Computed values

| Crystal | Space group | System | Theory | Ionization energy [eV] | experiment |
|---|---|---|---|---|---|
| Mg3CdSe4 | P-43m | (100)-oriented surface, terminated by a half-occupied layer of Mg over 2 Se, from the bulk band edges | HSE06 | 6.1 | - |
| NaCrF6 | Pnma | (001) surface, ending in F over 2 F and Cr, from the bulk band edges | r2SCAN+U | 9.2 | - |
| MgP4 | P21/c | (100) surface, ending in half a plane of Mg over P, from the bulk band edges | r²SCAN | 4.1 | - |
| CrVO4-type titanium(III) orthophosphate | - | (110)-oriented surface, terminated by P over O, from the bulk band edges | r2SCAN+U | 6.2 | - |
| Sn2SiS4 | P2_1/c | (110)-oriented surface, terminated by Sn over S, from the bulk band edges | HSE06 | 5.7 | - |
| YSc3O6 | P2_1/m | (30-1)-oriented surface, terminated by 2 O over O, from the bulk band edges | r²SCAN | 6.7 | - |
| hexagonal lanthanum sesquioxide | - | (10-10)-oriented surface, terminated by a half-occupied layer of O over LaO, from the bulk band edges | HSE06 | 5.6 | - |
| Ba7SrTi8O24 | I4mm | (110)-oriented surface, terminated by a half-occupied layer of O over Ba3SrTi4O4, from the bulk band edges | HSE06 | 7.0 | - |
| Sr2Al6O11 | Pnnm | (010)-oriented surface, terminated by O over Al2O2, from the bulk band edges | HSE06 | 7.4 | - |
| stibnite Sb2S3 | Pnma | (201) surface, ending in 2 Sb over 2 S, 2 S, S (out of SbS), Sb (out of SbS), Sb, half a plane of S and 2 S, from the bulk band edges | HSE06 | 6.0 | - |
| chalcopyrite silver gallium disulfide | - | (101)-oriented surface, terminated by Ag over S, from the bulk band edges | HSE06 | 6.2 | - |
| Ag2CdSiTe2Se2 | Fmm2 | (113)-oriented surface, terminated by Ag over Se, from the bulk band edges | r2SCAN+rVV10 | 5.2 | - |
| FeMo2S4 | C2/c | (20-1)-oriented surface, terminated by a half-occupied layer of S over a half-occupied layer of S, Fe, Fe, Mo, Mo, 2 S, a half-occupied layer of S, 2 S, 2 S, Mo, Mo, Fe, Fe, Mo, Mo, 2 S, 2 S and 2 S, from the bulk band edges | HSE06 | 5.0 | - |
| 10H-zinc monosulfide | P6_3mc | (11-20)-oriented surface, terminated by ZnS over ZnS, from the bulk band edges | HSE06 | 6.8 | ZnS (phase not stated): ionisation energy = 7.5 eV (photothreshold) |
| LiSbF6 | R-3 | (01-12) surface, ending in F over 2 F, from the bulk band edges | HSE06 | 12.4 | - |
| LaY15O24 | C2 | (001)-oriented surface, terminated by YO2 over O, from the bulk band edges | HSE06 | 5.8 | - |